Calculated properties

HSEsol run on thortveitite-type In2Ge2O7 (C2/m), Pt substituting for In, 1 in 6 finished: theoretical maximum gap around the Fermi energy = 2.145 eV, theoretical HOMO-LUMO gap = 2.145 eV, cell spin magnetic moment = 1 μB, highest spin moment of any atom = 0.571 μB; vs lab value: undoped In2Ge2O7 (C2/m): band gap = 4.43 eV
DFT-PBEsol run on geikielite (magnesium metatitanate) (R-3, #148), Au-for-Mg substitution, site fraction 1/8 (remark: doubtful: the cell isn't fully relaxed) finished: theoretical maximum gap around the Fermi energy = 1.371 eV, theoretical HOMO-LUMO gap = 0.316 eV; vs lab value: undoped MgTiO3 (R-3): band gap = 3.7 eV (298 K)